Computed values

- cubic perovskite SrSiO3, biaxial ε_∥ = -1.5%, (001) plane: HSE06 average electron effective mass 0.34 mₑ